revTPSS gives Cr4CN3 [Cmmm] (remark: not the ground state) a theoretical band gap of 0.00 eV.

PBE0 gives Al3SbAs2 [P3m1] a theoretical band gap of 2.04 eV.